DFT results

When 3C-SiC in F-43m (temperature: 300) is calculated with HSE, the lattice thermal conductivity along the c axis at 300 K (BTE, HSE06) is 517.82 W/m·K and the HSE06 gain in phonon thermal conductivity at 300 K on removing isotope scattering is 18.8 %. As measured, SiC (F-43m) has a thermal conductivity of 5 W/(cm K) (β (cubic, 3C)).
When orthorhombic Rb3KGa4O8 in P2_12_12_1 (temperature: 200) is calculated with r2SCAN+rVV10, the isotopically pure average lattice thermal conductivity at 200 K (r2SCAN, BTE) is 1.24 W/m·K, the 4-phonon to total scattering rate ratio for heat-carrying modes (phonon BTE, r2SCAN, 200 K) is 21.2 % and the Λ at κ_cum/κL = 0.5 (r2SCAN phonon BTE, 200 K) is 28.8 nm.
We ran r2SCAN+rVV10 on monoclinic AgSi2P3 in Cc and found that its magnetic moment is 0.0 μB/atom.
We ran r2SCAN with the gap of HSE06, with independent particles on KInGaAlS4 in C2/c (gap: HSE06, wavelength: 193, period: 100, width: 30, height: 150) and found that its film n at 193 nm is 2.31 and its film extinction coefficient at 193 nm is 1.47.
We ran HSE on orthorhombic SrPbHf2O6 in Pmn2_1 (temperature: 300) and found that its HSE06 lattice thermal conductivity along the most conductive direction at 300 K is 1.72 W/m·K, its average isotopically pure lattice thermal conductivity at 300 K (BTE, HSE06) is 1.59 W/m·K, its HSE06-BTE ratio of four-phonon to total scattering for heat-conducting modes at T = 300 K is 20.9 %, its κ-weighted median phonon MFP (HSE06, BTE, 300 K) is 2.1 nm, its phonon thermal conductivity along a at 300 K from the BTE with HSE06 force constants is 1.42 W/m·K and its b-axis lattice thermal conductivity at 300 K (HSE06, phonon BTE) is 1.61 W/m·K.
We ran G0W0 from r2SCAN on V3Zn2N in P4132 (start: r²SCAN) and found that its τe at 2 eV (G₀W₀) is 4.3 fs, its hot-electron inelastic mean free path at 2 eV calculated with G0W0 is 0.6 nm, its inelastic lifetime τ of 2 eV holes in the G0W0 approximation is 5.6 fs, its hole IMFP at 2 eV (G0W0) is 0.9 nm and its hot-electron inelastic mean free path at 5 eV calculated with G0W0 is 0.3 nm.
When LaAuSn in F-43m is calculated with HSE, the theoretical energy gap is 0.3 eV.
When orthorhombic CuPtO2 in Pmna (temperature: 300) is calculated with Boltzmann equation in the hybrid HSE06 (remark: without scattering by spins), the directionally averaged HSE06 κL at 300 K is 66.7 W/m·K, the lattice contribution to the thermal conductivity at 300 K, minimized over direction (Boltzmann equation, HSE06 hybrid functional) is 56.61 W/m·K and the κL,max/κL,min at 300 K (HSE06, BTE) is 1.27.